Calculated properties

a-InGaZnO4 (low density, 5.53 g/cc), O atom (bonded to 2 In and 1 Ga at 1.83 to 2.18 Å), no defects, quench #7 by r²SCAN with semicore states (remark: such values missed their lab check; a learned potential made the glass) -> C_Q(¹⁷O) 4.44 MHz